Computed values

We ran EAM (force field) on orthorhombic MgZrCo (#63) (3 GPa) (remark: doubtful: it relaxed to a cell whose proportions differ from the given one's by over 8%) and found that its mean atomic volume is 17 Å³/atom.
When La2In3Ge (Pmm2) is calculated with DFT-PBEsol, the mean atomic volume is 27 Å³/atom.
When Hf2VW (Fm-3m) is calculated with PET-OMat-S (machine-learned potential), the bulk modulus is 133 GPa.
We ran LAK on hexagonal Zn₃Ag₃Al₂ (#189) and found that its near-Fermi-level density of states (DOS, window half-width ≈ 0.2 eV) is 0.310 states/eV per atom.
We ran PET-OMat-S (machine-learned potential) on trigonal Pb₂LaS₃ (#164) and found that its lowest optical phonon frequency at Γ (imaginary shown as negative) is 31.26 cm-1.
When NaLa2C3O9F (P-6m2) is calculated with DFT-r2SCAN (remark: without LO-TO splitting), the maximum zone-center phonon frequency (no LO-TO splitting) is 1489 cm-1.
We ran DFT-PBEsol on YAu5 (P-62m) (remark: doubtful: the average over energy may be far from the value at the Fermi level itself, and can even change the other way) and found that its near-Fermi-level density of states (DOS, window half-width ≈ 0.2 eV) is 0.444 states/eV per atom.
When trigonal B₃GaP₄ (#156) is calculated with MACE-MPA-0 (machine-learned potential), the Hill shear modulus is 66.48 GPa, the E_VRH is 169.6 GPa, the elastic stiffness coefficient c11 is 194.8 GPa, the elastic stiffness coefficient c12 is 71.71 GPa, the elastic stiffness coefficient c13 is 78.71 GPa and the elastic stiffness coefficient c33 is 314.5 GPa.
When CsHSe (Pm) is calculated with DFT-HSE06, the electron effective mass m* is 0.40 mₑ.
We ran MACE-MPA-0 (machine-learned potential) on tetragonal LiLa₂AuO₂Se₂ (#115) (+2.4% biaxial strain parallel to (001), zero out-of-plane strain) and found that its ΔE vs. the undeformed cell is 12.02 meV/atom and its mean in-plane stress σ_∥ (positive = tensile) is 3.919 GPa.
When orthorhombic Y₂ZrIn₂ (#71) is calculated with LAK (remark: doubtful: it includes the strain energy of another functional's geometry), the heat of formation is -0.3 eV per atom.
When orthorhombic CaAgCuSi₂ (#22) is calculated with r2SCAN+D3(BJ), the near-Fermi-level density of states (DOS, window half-width ≈ 0.4 eV) is 0.296 states/eV per atom.
When LaPt2ZnSi2 (P-3m1) is calculated with MACE-MPA-0 (machine-learned potential), the Hill shear modulus is 28.36 GPa, the E_VRH is 78.71 GPa, the elastic stiffness coefficient c11 is 202.9 GPa, the elastic stiffness coefficient c12 is 108.0 GPa, the elastic stiffness coefficient c13 is 78.95 GPa and the elastic stiffness coefficient c33 is 141.6 GPa.
We ran DFT-r2SCAN on cubic MoMn₂Al (#225) (remark: doubtful) and found that its cell parameter a is 6.141 angstrom, its calculated density is 6.678 g/cm^3 and its mean nearest-neighbour distance is 2.659 angstrom.
When cubic Ta₃Ir (#223) is calculated with MACE-MPA-0 (machine-learned potential), the Hill shear modulus is 96.97 GPa, the E_VRH is 264.8 GPa, the elastic stiffness coefficient c11 is 490.0 GPa, the elastic stiffness coefficient c12 is 247.2 GPa, the elastic stiffness coefficient c44 is 83.41 GPa and the Poisson's ratio from the Hill-averaged bulk and shear moduli is 0.365.
We ran DFT-r2SCAN on rhombohedral ordered In₀.₂₅Ga₀.₇₅As₀.₅Sb₀.₅ (#160) (biaxially strained by -1.5% in the (112̄0) plane) and found that its ΔE vs. the undeformed cell is 4.479 meV/atom and its mean in-plane stress σ_∥ (positive = tensile) is -1.826 GPa.